{"formula": "VNO", "sg": "P2₁/c", "xc": "HSE06 hybrid DFT", "calculated smallest direct gap [eV]": 1.702}
{"formula": "ordered GaSe₀.₇₅S₀.₂₅", "sg": "P6₃mc", "case": "+2.4% isotropic strain within the (0001) plane", "xc": "rev-vdW-DF2", "calculated smallest direct gap [eV]": 0.466}
{"formula": "CaBiS₂Br", "sg": "C2/m", "case": "+3% isotropic strain within the (010) plane", "xc": "TASK", "calculated smallest direct gap [eV]": 3.133}
{"formula": "MgGa2GeN4", "sg": "I-4", "xc": "DFT (PBEsol)", "calculated smallest direct gap [eV]": 1.970}
{"formula": "LiNCO", "sg": "Cmcm", "xc": "HSE06 hybrid DFT", "calculated smallest direct gap [eV]": 6.356}
{"formula": "ordered In₀.₅Al₀.₅P₀.₂₅As₀.₇₅", "sg": "P-4m2", "case": "-1% isotropic strain within the (110) plane", "xc": "HSE06 hybrid DFT", "calculated smallest direct gap [eV]": 1.683, "energy relative to the unstrained cell [meV/atom]": 1.641, "mean in-plane stress, positive in tension [GPa]": -1.067}
{"formula": "indium tungsten oxide In₆WO₁₂", "sg": "R-3", "case": "+3% isotropic strain within the (0001) plane", "xc": "B3LYP", "calculated smallest direct gap [eV]": 3.883}
{"formula": "Ba₂InPO₆", "sg": "Fm-3m", "case": "+2.25% isotropic strain within the (001) plane", "xc": "DFT-LDA", "calculated smallest direct gap [eV]": 0.235}